First-principles data

Task: estimate the DFT (r2SCAN) result for Ni2MnIn (space group Fm-3m).
Answer: density 8.71 g/cm3, formation energy ΔEcp relative to the most competing phases 49 meV atom⁻¹, cohesive energy Ec 3.94 eV/atom and electronic density of states at the Fermi level N(EF) 0.83 per eV per atom

Task: estimate the DFT (LDA) result for the (10-10) face of hexagonal PdTe.
Answer: specific surface energy 0.67 J/m^2

Task: estimate the DFT (r2SCAN) result for NaCaAlSi2O7 (space group Cmm2).
Answer: G 48 GPa and Young's modulus 121 GPa

Q: What does DFT (r2SCAN) give for Ta5GaGe2 (space group I4/mcm)?
A: The magnetic moment per atom is 0.00 μB per atom.

Q: What does DFT (r2SCAN) give for Sr5Ga3 (space group I4/mcm)?
A: The volume is 35.4 Å³ per atom.

Q: What does DFT (r2SCAN) give for interstitial Br in Sr4Zr4O11 (space group Pm) (remark: may include the filling of a band, for that concentration alone)?
A: The binding energy of a single interstitial Br atom is 0.86 eV.

Q: What does DFT (r2SCAN) give for HfMoC2 (space group R3m)?
A: The volume is 11.4 Å³ per atom.

Task: estimate the DFT (r2SCAN) result for Pd4Cu (space group I4/mmm) (remark: the magnetic order is undecided).
Answer: magnetic moment per atom 0.21 μB per atom

Task: estimate the DFT (r2SCAN) result for Ti5Sb (space group Cmmm).
Answer: bulk modulus B0 110 GPa

Task: estimate the DFT (r2SCAN) result for Y5Si2Sb2 (space group Cmce).
Answer: density 5.26 g/cm3, formation energy ΔEcp relative to the most competing phases -8 meV atom⁻¹, cohesive energy Ec 4.97 eV/atom and electronic density of states at the Fermi level N(EF) 0.69 per eV per atom

Task: estimate the hybrid DFT (HSE06) result for CaLa2CoO6 (space group R-3).
Answer: computed direct band gap 3.15 eV

Q: What does DFT (r2SCAN) give for the (102) face of Zr2Zn3Ga (space group Fmmm)?
A: The specific surface energy is 1.59 J/m^2.

Task: estimate the DFT (r2SCAN) result for Ag2In2TeSe3 (space group C2).
Answer: G 14 GPa and Young's modulus 37 GPa

Q: What does r2SCAN (on a learned potential's structures, which DFT didn't relax again where its forces were small, with any size correction from that potential's own relaxations) give for sodalite-type Ca4Al6O13?
A: The interstitial Cu migration barrier along the lowest-energy path is 1.614 eV.

Task: estimate the DFT (PBEsol) result for ZrCuSiAs (space group P4/nmm).
Answer: volume 15.7 Å³ per atom

Task: estimate the r2SCAN+rVV10 result for GdB (space group R-3m).
Answer: highest magnetic moment on any atom 7.22 μ_B, magnetisation μ0M 2.66 T, magnitude of the spin polarisation of the Fermi-level density of states 29 % and E(lowest non-FM order) − E(FM) 19 meV per magnetic atom